Simulation summary

Formula; Symmetry; Case; Method; Remark; Result
MgCdZn3Se5; R3m; on the lattice of MgCdZn3S5; r²SCAN; without LO-TO splitting; highest phonon wavenumber at q = 0 (without LO–TO splitting) 388 1/cm
Ba4BiP3O10; P1; -; GGA-PBEsol; -; "arithmetic mean of the Voigt and Reuss shear moduli 22.56 GPa; Young's modulus (Voigt–Reuss–Hill average) 59.69 GPa; Poisson's ratio (Hill) 0.323; longitudinal wave speed c_L in a polycrystal 3.988 km s⁻¹; shear sound speed (polycrystalline) 2.041 km s⁻¹; Debye temperature from elastic constants 263.6 K"
LaPdP; I4₁md, tetragonal; -; HSE; -; V/N 21.1 Å³ per atom
Ga₂AlN₃; P3m1, trigonal; at 20 GPa; PET-MAD-S 1.6 (machine-learned potential); -; V/N 10.1 Å³ per atom
In₂SiSTe₂; P3m1, trigonal; -; HSE; -; "elastic modulus C33 17.57 GPa; elastic modulus C44 12.92 GPa; Poisson's ratio (Hill) 0.284; longitudinal wave speed c_L in a polycrystal 2.731 km s⁻¹; shear sound speed (polycrystalline) 1.501 km s⁻¹; Debye temperature from elastic constants 166.3 K"
CaMnSi2O6; R-3; -1% uniaxial strain along [11-20]; HSE; without LO-TO splitting; highest phonon wavenumber at q = 0 (without LO–TO splitting) 1100 1/cm
Sc2HfN2; Immm; -; GGA-PBEsol; -; bulk modulus B_0 168 GPa
Mg₂InN; R-3m, rhombohedral; -; optB86b-vdW; -; V/N 17.0 Å³ per atom